First-principles data

When K migration by the vacancy mechanism in NiSi (space group Pnma) (on Si's site, paired with a vacancy of Si, axes b < a < c, rich limits set by the pure elements or spontaneous vacancies, ignoring other compounds) is calculated with PBEsol on r²SCAN geometries (remark: the same calculation in r2SCAN missed its lab check; an upper bound; diffusion in real samples may be far faster), the diffusion activation energy at the equilibrium vacancy concentration under Ni-rich conditions is 1.18 eV and the diffusion activation energy at the equilibrium vacancy concentration under Si-rich conditions is 2.36 eV.